wz-GaN:Be,Sn with 25% Be and 25% Sn as percentages of all cation sites, σ = 0, monodomain, single SQS configuration, Ga₂₄Be₁₂Sn₁₂N₄₈ / DFT (LDA) (remark: not checked against measurements) / stiffness tensor element c11: 308 GPa / stiffness tensor element c12: 111 GPa / stiffness tensor element c13: 103 GPa / stiffness tensor element c33: 342 GPa / stiffness tensor element c44: 87 GPa
Ta_W in a-W₂N, avg. over sites / PBEsol on r2SCAN geometries (remark: not checked against measurements; a learned potential made the glass; some hops don't start from their lowest state; sites were chosen for an easy hop of the host's atom) / hopping barrier to a neighbouring vacant W site: 1.23 eV